Simulation summary

When the O atom (of those within 4 Å) whose 1s level changes most at interstitial H (charge -1) in a-GaZnO (Ga:Zn = 1:5) is calculated with HSE06 ΔSCF on r2SCAN geometries (remark: not checked against measurements; a learned potential made the glass; some sites include a lasting rearrangement of the glass; most sites probably have a lower form), the dispersion (1 s.d.) of oxygen 1s core-level shifts among 27 sites is 0.50 eV.

When the O atom (of those within 4 Å) whose 1s level changes most at interstitial H (charge -1) in amorphous 1:4:1 indium-gallium-zinc oxide is calculated with HSE06 ΔSCF on r2SCAN geometries (remark: not checked against measurements; a learned potential made the glass; some sites include a lasting rearrangement of the glass; most sites probably have a lower form), the dispersion (1 s.d.) of oxygen 1s core-level shifts among 32 sites is 0.41 eV.

When a hydroxyl's O at an O vacancy holding two H (charge +2) in amorphous 1:1:2 indium-gallium-zinc oxide is calculated with r2SCAN ΔSCF (remark: a learned potential made the glass; some sites include a lasting rearrangement of the glass), the dispersion (1 s.d.) of oxygen 1s core-level shifts among 8 sites is 0.32 eV.

When the O atom (of those within 4 Å) whose 1s level changes most at an O vacancy (charge +2) in a-InGaO (In:Ga = 1:1) is calculated with LAK ΔSCF on r2SCAN geometries (remark: not checked against measurements; a learned potential made the glass; some sites aren't minima in HSE06; some sites include a lasting rearrangement of the glass), the dispersion (1 s.d.) of oxygen 1s core-level shifts among 38 sites is 0.50 eV.

When a hydroxyl's O at an O vacancy holding two H (charge +2) in amorphous 2:3:1 indium-gallium-zinc oxide is calculated with r2SCAN ΔSCF (remark: a learned potential made the glass; some sites include a lasting rearrangement of the glass), the dispersion (1 s.d.) of oxygen 1s core-level shifts among 8 sites is 0.34 eV.

When a hydroxyl's O at interstitial H (charge -1; with two electrons trapped on metals) in amorphous 5:1:6 indium-gallium-zinc oxide is calculated with LAK ΔSCF on r2SCAN geometries (remark: a learned potential made the glass; most sites may ionize in a larger cell; some sites aren't minima in HSE06; most sites include a lasting rearrangement of the glass; most sites are probably less stable than at charge +1), the dispersion (1 s.d.) of oxygen 1s core-level shifts among 31 sites is 0.53 eV.